formula	symmetry	system	theory	remark	result	expt.
Sc2Ge2Te5	P-3m1	-	DFT-LDA	-	calculated widest band gap in the vicinity of the Fermi level 0.640 eV; calculated HOMO-LUMO gap 0.640 eV	-
HfSn2SSe5	Cm	-	PET-OMat-S+D3(BJ) (machine-learned potential)	-	atomic volume 25.0 A^3/atom	-
Al2GaB3N3P3	P-62m, no. 189	Pb incorporated on the Al sublattice (Pb_Al), on 1 of 6 sublattice sites	PBE+D3(BJ)	-	lattice parameter a 5.536 Å; cell length c 6.549 Å; mean dopant-site bond length (CN = 3) 2.100 Å; ΔV/V (per-atom volumes) 1.105 %	-
BaAg2SnS4(010) surface	I222, no. 23	t_film = 7.1 Å	WC	-	ionization potential (IP) 5.77 eV	-
wurtzite cadmium(II) sulfide(10-10) surface	P63mc, no. 186	t_film = 3.6 Å	HSE06@PBE	-	calculated energy gap 2.87 eV	bulk CdS (P63mc): band gap 2.4 eV (bulk)
TiTaSi4	P21/m	Bi substituting for Si (site 2 of 4), 6.25% Bi	rSCAN	-	average DOS within approximately ±0.4 eV of the Fermi level 0.429 states/eV per atom	-
MgCl2 (anhydrous magnesium chloride)	Pmma, no. 51	two-dimensional (2D) nanosheet, 1L nanosheet	TPSS	-	average electron effective mass 0.40 m_e	-
CoAuAgGa(110) surface	P4mm, no. 99	t_film = 8.2 Å	DFT (PBEsol)	-	WF 4.76 eV	-
SrY2B2O7	R32, no. 155	-	SevenNet-0 (machine-learned potential)	-	atomic volume 18.7 A^3/atom	-
TiN (titanium(III) nitride)	-	slab model of the (110) surface, approx. thickness 9 Å, Hf instead of the outermost Ti	DFT (PBE)	-	average nearest-neighbor distance 2.104 Å; thickness between the outermost atoms 7.694 Å; nearest-neighbour separation between a substitutional atom and the host film 2.130 Å	-
CuAu-ordered InGaSb2	P-4m2	-	WC	-	atomic volume 32.1 A^3/atom	-
CoAl3	P4/mmm, no. 123	-	SCAN	-	average DOS within approximately ±0.4 eV of the Fermi level 0.422 states/eV per atom	-
MoCo2B4(001) surface	Immm, no. 71	t_film = 12.4 Å	r2SCAN meta-GGA	-	average DOS within approximately ±0.2 eV of the Fermi level 0.362 states/eV per atom	-
WMoS3Se	Pm, no. 6	two-dimensional (2D) nanosheet, 1L nanosheet	vdW-DF-cx	doubtful: it includes the strain energy of another functional's geometry	ΔEf -0.88 eV atom⁻¹	-
Li2TaNbO6(010) surface	Amm2, no. 38	t_film = 6.6 Å	DFT (PBEsol)	-	ionization potential (IP) 7.84 eV	-
LaY2AlO6	R3, no. 146	Bi incorporated on the Y sublattice (Bi_Y) (site 1 of 2), on 1 of 6 sublattice sites	DFT (PBEsol)	-	substitution energy 6.09 eV	-
CsSbO3	Pm-3m, no. 221	-	DFT-LDA	-	GH 98.68 GPa; polycrystalline Young's modulus (Hill) 240.0 GPa; C11 260.3 GPa; C12 80.96 GPa; C44 105.2 GPa; isotropic Poisson ratio (VRH) 0.216	-
ZrTiS2Se2	P3m1, no. 156	Br incorporated on the S sublattice (Br_S) (next to 3 Ti), on 1 of 8 sublattice sites	r²SCAN+D3(BJ)-ATM	-	calculated widest band gap in the vicinity of the Fermi level 0.316 eV; calculated HOMO-LUMO gap 0.000 eV	-
CsI (caesium iodide)	-	slab model of the (110) surface, approx. thickness 10 Å, Rb instead of the outermost Cs	r2SCAN meta-GGA	-	ionization potential (IP) 5.31 eV	-
InAl3As4	Amm2, no. 38	neutral As vacancy defect (Vac_As) (next to 4 Al), 32-atom cell, chemical potentials of the pure elements	DFT (PBE)	-	E_f 4.28 eV	-
Hf3ZrS8	P2/m, no. 10	two-dimensional (2D) nanosheet, 2 layers thick	HSE06@PBE	-	calculated energy gap 2.04 eV	-
Fe2Ni3	R-3m, no. 166	neutral Fe vacancy defect (Vac_Fe), supercell size: 35 atoms	DFT (PBE)	-	average nearest-neighbor outward relaxation at the defect site -0.033 Å; displacement d_max of the most displaced host atom 0.047 Å	-
bcc wolfram(111) surface	-	t_film = 22.8 Å	DFT (PBEsol)	-	average DOS within approximately ±0.2 eV of the Fermi level 0.444 states/eV per atom	-
ScInN2	P4/mmm, no. 123	-	DFT-LDA	doubtful	directionally averaged hole effective mass (harmonic mean) 0.515 m_e	-
Pb5S3Te2	R-3m, no. 166	-	DFT (PBEsol)	doubtful	directionally averaged hole effective mass (harmonic mean) 0.106 m_e	-
Ru2Fe4CoNi5	I4mm, no. 107	-	DFT (PBEsol)	-	calculated energy gap 0.00 eV	-
InGa3Te4	P3m1, no. 156	Fe incorporated on the Ga sublattice (Fe_Ga) (site 1 of 3), on 1 of 12 sublattice sites	PBE+D3(BJ)	-	lattice parameter a 4.144 Å; cell length c 16.45 Å; mean dopant-site bond length (CN = 4) 2.559 Å; ΔV/V (per-atom volumes) -1.241 %	-
elemental silicon-XII(10-11) surface	-	H-terminated 15.0 Å slab	WC	doubtful: the gap is so narrow that the bands may be crossed or inverted	calculated Eg^dir 0.543 eV	bulk Si (Fd-3m): smallest direct gap 3.4 eV (300 K)
Ba2TiMnO6	Fm-3m	-	DFT (PBEsol)	not the ground state	maximum local spin moment 2.581 Bohr magnetons	-
Janus SnSSe	-	two-dimensional (2D) nanosheet, 1L nanosheet	PBE0@PBE	-	calculated Eg^dir 2.896 eV	-
TaWSe4	-	two-dimensional (2D) nanosheet	DFT (PBEsol)	-	WF 5.38 eV	-
MgZn3O4	Pm-3m, no. 221	-	DFT (PBEsol)	-	average high-frequency dielectric constant 4.842; directionally averaged long-wavelength refractive index 2.200; ne − no 0.000	-